DFT results

Q: What does HSE06 give for MgZr2Ti(110) surface [P4/mmm] (8.5 Å thin film)?
A: The workfunction is 3.73 eV.

Q: What does HSE12s give for Pt3Sn4 [C2/m]?
A: The theoretical VBM–CBM gap is 0.00 eV.

Task: estimate the HSE06 result for Pt substituting for Ir in IrAl6Si2 [P31m] (1 in 6).
Answer: energy of substitution 0.08 eV

Task: estimate the LDA result for Sr2Ni3 [Immm].
Answer: density of states within about 0.2 eV of the Fermi energy 0.676 states/eV per atom

Task: estimate the HSE06 result for a (110)-cut slab of ScRu2Bi (thickness of about 9 Å, with substitution of the outermost Ru by Cu).
Answer: density of states within about 0.2 eV of the Fermi energy 0.239 states/eV per atom

Q: What does r2SCAN give for the V_N[0] defect (next to 3 Hf and 3 Ti) in Hf6TiC5N2 [Cm] (42 atoms/cell) (remark: doubtful: the average over energy may be far from the value at the Fermi level itself, and can even change the other way)?
A: The density of states within about 0.4 eV of the Fermi energy is 0.164 states/eV per atom.

Q: What does r2SCAN give for a neutral La-on-Co antisite in CaLaCo4P4 [P4/mmm] (40-atom cell)?
A: The average nearest-neighbor outward relaxation at the defect site is 0.389 angstrom and the largest host-atom relaxation distance is 1.312 angstrom.

Task: estimate the r2SCAN result for the V_Co[0] defect (next to 10 Co and 2 Ni) in Co8Ni [I4/mmm] (27 atoms/cell).
Answer: density of states within about 0.4 eV of the Fermi energy 0.821 states/eV per atom, spin polarisation in the vicinity of the Fermi level -65.32 %, M_tot per cell 45.31 μ_B and highest spin moment of any atom 2.002 μ_B

Task: estimate the LDA result for NiSi(100) surface [Pmmn] (5.9 Å thin film).
Answer: density of states within about 0.2 eV of the Fermi energy 0.375 states/eV per atom

Task: estimate the r2SCAN result for Ga substituting for Ge (site 1 of 3) in HfCo6Ge4Si2 [P312] (1 in 12) (remark: doubtful: the cells may differ in a second way, such as a distortion that only some of them made, so their differences needn't come from the stated change).
Answer: density of states within about 0.4 eV of the Fermi energy 0.525 states/eV per atom

Q: What does PBEsol give for Y2RuNi [P4/mmm] (remark: doubtful)?
A: The density of states within about 0.2 eV of the Fermi energy is 0.491 states/eV per atom and the average Fermi velocity is 4.075 10⁵ m/s.

Task: estimate the PBEsol result for Pb3CdS2Se2(11-20) surface [R-3m] (6.2 Å thin film).
Answer: surface formation energy 0.49 J/m²

Task: estimate the LDA result for YInI6 [C2].
Answer: effective mass of electrons 0.58 m_e

Q: What does SevenNet-0+D3(BJ) (machine-learned potential) give for the Ni_Hg defect in metacinnabar (HgS) (on 1 of 16 sublattice sites)?
A: The energy of substitution is 0.14 eV.

Q: What does HSE12s give for a (110)-cut slab of Sn3AsTe2 (~12 Å thick, indexed on the ordered crystal's axes, outermost Sn replaced by Pb)?
A: The theoretical VBM–CBM gap is 0.00 eV.

Task: estimate the r2SCAN+D3(BJ) result for the Te_Sb defect (next to 4 Ga) in InGa4As2Sb3 [I-4m2] (on 1 of 15 sublattice sites).
Answer: theoretical ε(lowest unoccupied) − ε(highest occupied) 0.000 eV

Q: What does r2SCAN give for the V_Cs[0] defect in CsTlO2 [R-3m] (28-site supercell, all Δμ = 0 relative to the elemental phases)?
A: The ΔEf is 2.83 eV.

Q: What does PBEsol give for the S_C defect (next to 4 Nb and 2 V) in Nb4VC5 [C2/m] (on 1 of 15 sublattice sites)?
A: The density of states within about 0.4 eV of the Fermi energy is 0.416 states/eV per atom.

Task: estimate the PBEsol result for NdRh2P2 [P4/nmm].
Answer: volume 15.9 A^3/atom

Q: What does MGGAC give for a sheet of Hf2ZrS4Se2 [Cm] (2 layers) (remark: doubtful)?
A: The effective mass of electrons is 0.48 m_e.

Task: estimate the r2SCAN result for ZrNiSi(100) surface [Imm2] (7.8 Å thin film).
Answer: nearest-neighbor distance averaged over all atoms 2.419 angstrom, slab thickness between the outermost nuclei 6.039 angstrom and minimum atomic pair distance r_min 2.251 angstrom

Task: estimate the PBEsol result for Zr2Ti2Al3 [Cmmm].
Answer: volume 17.6 A^3/atom

Q: What does HISS give for SrMoO4 [P21/c]?
A: The theoretical Eg^dir is 6.711 eV.

Q: What does HISS give for the Sn_Al defect in Hf2PdAl3 [P63/mmc] (on 1 of 18 sublattice sites)?
A: The density of states within about 0.4 eV of the Fermi energy is 0.553 states/eV per atom.